Calculated properties

According to LDA, NaKI2Cl4 [No. 2] (remark: doubtful: it includes the strain energy of another functional's geometry) has an excess enthalpy over a mechanical mixture of C2/c KICl2 and C2/c NaICl2 of 2.014 meV atom⁻¹. At the PBEsol level, NiCu2Ir2 [No. 166] (remark: without LO-TO splitting) shows a maximum zone-center phonon frequency (no LO-TO splitting) of 281 cm-1. According to r2SCAN, Hg4MgSe4Te [No. 119] (biaxial ε∥ = +1.2%, (001) plane) has a lattice strain Δd/d0 of the (001) planes of -1.863 %. At the LDA level, hcp platinum [No. 194] (remark: without LO-TO splitting) shows a maximum zone-center phonon frequency (no LO-TO splitting) of 194 cm-1.